DFT results

BaFe2O4 (space group I-4) / r2SCAN+U / density: 4.30 g/cm³ / energy above competing phases: 63 meV/atom; vs observed: BaFe2O4 (hexagonal, P63/mmc): density = 4.78 g/cm³ (298 K, X-ray)
C1 La1 Mo4 N4 (space group P4/mmm), spin-paired calculation / r²SCAN / density: 7.82 g/cm³ / cohesive energy: 5.89 eV/atom / states at Fermi level: 0.29 per eV per atom
Er1 Ge1 Pd1 (space group P-62m) / PBE / density: 10.02 g/cm³ / energy above competing phases: 32 meV/atom / states at Fermi level: 0.54 per eV per atom
I7 Nb1 Sc1 (space group C2/m) / r2SCAN+rVV10 / density: 5.18 g/cm³ / cohesive energy: 3.28 eV/atom
Cu1 O2 Zn1 (space group C2/m) / r²SCAN / density: 6.67 g/cm³ / energy above competing phases: 89 meV/atom
TiFeSi (space group P-62m) / r²SCAN / density: 5.54 g/cm³ / energy above competing phases: -31 meV/atom / cohesive energy: 5.32 eV/atom / states at Fermi level: 0.43 per eV per atom; vs observed: TiFeSi (ordered Fe2P-type superstructure, orthorhombic, Ima2): density = 5.57 g/cm³ (directly measured density)
Fe1 Ga2 O7 P1 (space group Cm) / r2SCAN+U / density: 4.53 g/cm³ / energy above competing phases: 10 meV/atom
Ba(OH)Cl·H2O (space group P21/m) / r²SCAN / density: 3.43 g/cm³ / energy above competing phases: 60 meV/atom / cohesive energy: 4.03 eV/atom
Al1 Cs2 Ga1 H6 (space group C2/m) / r²SCAN / density: 3.00 g/cm³ / energy above competing phases: 25 meV/atom / cohesive energy: 2.47 eV/atom
Ce1 Fe1 O3 (space group Pnma) / PBE / density: 6.76 g/cm³ / energy above competing phases: 91 meV/atom / cohesive energy: 6.14 eV/atom; vs observed: density = 6.827 g/cm³ (perovskite, from unit-cell volume)
Cs5 Ho1 Te4 (space group Pmmn) / PBE / density: 3.65 g/cm³ / energy above competing phases: 30 meV/atom
Bi4 Ca3 La2 (space group P-3m1) / r²SCAN / density: 5.83 g/cm³ / energy above competing phases: 158 meV/atom / cohesive energy: 3.60 eV/atom
Ba1 Co4 O8 (space group R-3) / r2SCAN+U / density: 5.34 g/cm³ / energy above competing phases: 133 meV/atom
Cu2 N4 P1 Ta1 (space group I-4) / r2SCAN+rVV10 / density: 7.52 g/cm³ / energy above competing phases: 79 meV/atom / cohesive energy: 5.44 eV/atom
CeFeSnH2 (space group Cmcm) / r²SCAN / density: 7.02 g/cm³ / energy above competing phases: 109 meV/atom / cohesive energy: 3.69 eV/atom / states at Fermi level: 0.19 per eV per atom
calcium carbonate (space group Pnma) / PBE / density: 2.58 g/cm³ / energy above competing phases: 13 meV/atom / cohesive energy: 6.09 eV/atom; vs observed: density = 3 g/cm³ (aragonite, listed as specific gravity); CaCO3 (R-3c): cohesive energy = 2849.3 kJ/mol (298 K, standard enthalpy of atomisation)
Ir1 Rh1 Sn2 Ti2 (space group P21/m), spin-paired calculation / r2SCAN+rVV10 / density: 9.94 g/cm³ / cohesive energy: 5.56 eV/atom / states at Fermi level: 0.675 per eV per atom
CaAl2Si2-type BaMg2As2 (space group P-3m1) / r2SCAN+rVV10 / density: 4.18 g/cm³ / energy above competing phases: -126 meV/atom / cohesive energy: 3.55 eV/atom
Cl6 Mn1 Ni1 Rb2 (space group P4/mmm) / r2SCAN+U / density: 3.37 g/cm³ / energy above competing phases: 27 meV/atom
F10 Mn3 Ni2 (space group C2/m) / r2SCAN+U / density: 4.34 g/cm³ / energy above competing phases: 40 meV/atom
Li7 S2 Sb1 (space group Immm) / PBE / density: 2.32 g/cm³ / energy above competing phases: 112 meV/atom / cohesive energy: 2.97 eV/atom
Ni1 Pt1 Zr2 (space group Amm2) / r²SCAN / density: 10.07 g/cm³ / energy above competing phases: 14 meV/atom / cohesive energy: 6.25 eV/atom / states at Fermi level: 0.46 per eV per atom
Ca2RuH6 (space group Fm-3m) / r²SCAN / density: 3.35 g/cm³ / energy above competing phases: -265 meV/atom / cohesive energy: 3.43 eV/atom; vs observed: density = 3.32 g/cm³ (fluorite-type metal lattice)
Au1 K1 Te1 (space group Cmcm) / r²SCAN / density: 5.66 g/cm³ / energy above competing phases: 19 meV/atom / cohesive energy: 2.93 eV/atom
Cr1 F6 Li1 Ni1 (space group P42nm) / r2SCAN+U / density: 4.00 g/cm³ / energy above competing phases: -18 meV/atom
BaSrRe2O6 (space group P4/mmm) / r²SCAN / density: 8.94 g/cm³ / energy above competing phases: 53 meV/atom / cohesive energy: 5.90 eV/atom
Sb7 Zr10 (space group P-31m), spin-paired calculation / r²SCAN / density: 7.70 g/cm³ / cohesive energy: 5.23 eV/atom / states at Fermi level: 0.60 per eV per atom
Br5 C1 La3 (space group C2/c) / r2SCAN+rVV10 / density: 5.11 g/cm³ / energy above competing phases: -6 meV/atom / cohesive energy: 4.99 eV/atom
Na2AlF5 (space group P4/mmm) / r2SCAN+rVV10 / density: 2.70 g/cm³ / cohesive energy: 4.70 eV/atom
Ba1 Cd2 P2 (space group P-3m1) / r²SCAN / density: 5.47 g/cm³ / energy above competing phases: -85 meV/atom / cohesive energy: 2.95 eV/atom
CuMn2Cr2Se6 (space group R-3) / r²SCAN / density: 5.77 g/cm³ / cohesive energy: 3.67 eV/atom / states at Fermi level: 0.267 per eV per atom
Al3 Mn1 Ni2 (space group P-3m1) / r²SCAN / density: 5.55 g/cm³ / energy above competing phases: 59 meV/atom / cohesive energy: 4.38 eV/atom / states at Fermi level: 0.34 per eV per atom